DFT results

We ran r²SCAN+rVV10 on H2O/a-InGaZnO4 with 6.9 surface OH groups per nm² (non-dissociative adsorption, θ = 0.86 nm⁻²) (remark: one small patch, and a learned potential made the glass; the surface is metastable, as it has a lower form) and found that its E_def,surf is 0.32 eV, its adsorbate contribution to the deformation energy is 0.05 eV, its interaction energy between the deformed adsorbate and the deformed surface is -1.46 eV, its nonlocal dispersion contribution to the adsorption energy is -0.17 eV, its adsorption ΔZPE is 0.11 eV and its highest adsorbate harmonic frequency is 3735 cm^-1.
When Sc on Si's site in α-quartz SiO2 (P3221) (charge 0, spin 1/2, about C1 symmetry, nucleus: Si with 4 O at 1.60 to 1.63 Å, 3.47 Å from the atom with the most spin) is calculated with DD-PBE0 on HSE06 geometries (remark: HSE06, which gave the structure, may spread the hole too far), the atomic spin population (Voronoi partitioning) is -0.001 electrons.
We ran r²SCAN on r²SCAN+rVV10 geometries on a C atom (in CH3In; bonded to 3 H and In) of reacted InMe3 (split into CH3In (on Ru) and 2 × CH3 (on Ru)) on Ru(0001), with a quarter layer of O in hcp hollows (2×2) (coverage 0.99 per nm²) (remark: other products may be lower) and found that its ground-state Bader charge of C is -0.42 e, its final-state Bader charge of C, including the core-hole charge is -1.19 e and its extra electrons in the adsorbate's Bader volumes with the core hole relative to the ground state (overestimate of charge transfer) is 0.82.
When the substitutional W-P pair (both on Cu sites) in copper (Cu) (Fm-3m) (108-atom host supercell) is calculated with PBEsol on rescaled r²SCAN geometries (remark: not checked against measurements; only an order of magnitude, with no vibrational entropy), the log₁₀ K_pair at 100 °C (dilute-limit equilibrium ratio of pair concentration to the product of isolated-solute concentrations, all per host atom) is 6.1 and the log₁₀ K_pair at 400 °C (dilute-limit equilibrium ratio of pair concentration to the product of isolated-solute concentrations, all per host atom) is 3.8.